## VPt3Se6Te2 [P3m1], -2% uniaxial strain along [11-20]
SCAN+rVV10 results
remark: doubtful: the cells may differ in a second way, such as a distortion that only some of them made, so their differences needn't come from the stated change
average DOS within approximately ±0.4 eV of the Fermi level: 0.289 states/eV per atom

## ZrMo2SnSe8 (zirconium molybdenum tin selenide) [No. 10]
HSE results
average DOS within approximately ±0.4 eV of the Fermi level: 0.210 states/eV per atom

## Ti3TaC3 [Cmcm], -1.6% biaxial strain in the (010) plane
mBEEF results
average DOS within approximately ±0.4 eV of the Fermi level: 0.331 states/eV per atom

## Ti-Co-Li-In compound Ti4Co2LiIn4 [No. 10]
BEEF-vdW results
average DOS within approximately ±0.4 eV of the Fermi level: 0.760 states/eV per atom